We ran r2SCAN+rVV10 on a (0 0 1) slab of rock salt lead monotelluride (d_slab = 13.1 Å) and found that its electron affinity is 3.44 eV. Experiment gives PbTe (cubic, Fm-3m) an electron affinity of 4.6 eV (298 K).
When the (11-20) surface of In2CS (P3m1) (7.6 Å film) is calculated with rSCAN, the electron affinity is 4.40 eV.